When an In atom (bonded to 5 O; 3.19 Å from the defect) at an O vacancy (charge 0; the missing O was bonded to 2 In and 1 Ga; nearest metals In at 1.6 Å, In at 1.8 Å, Ga at 2.8 Å, In at 3.2 Å and In at 3.9 Å) in amorphous oxide with a metal composition of In:Ga:Zn = 4:1:1 is calculated with r2SCAN (remark: such values missed their lab check, which had only other elements; a learned potential made the glass; includes a lasting rearrangement of the glass), the indium-115 quadrupolar coupling C_Q is 160 MHz and the quadrupolar asymmetry parameter ηQ is 0.81.
We ran LAK on r2SCAN geometries on an In atom (bonded to 5 O; 3.16 Å from the defect) at interstitial H (charge -1; as H on metal; nearest metals Zn at 1.8 Å, In at 1.9 Å, Zn at 3.0 Å, Zn at 3.1 Å and In at 3.2 Å) in amorphous oxide with a metal composition of In:Ga:Zn = 4:2:3 (remark: such values missed their lab check, which had only other elements; a learned potential made the glass; usually not the lowest form at this charge) and found that its indium-115 quadrupolar coupling C_Q is -225 MHz.